Computed values

crystal & symmetry & method & TaC–VC mixing energy (Fm-3m endmembers as reference) [meV per atom] \\
\hline
TaVC2 & No. 123 & RPA@r²SCAN & 17.88 \\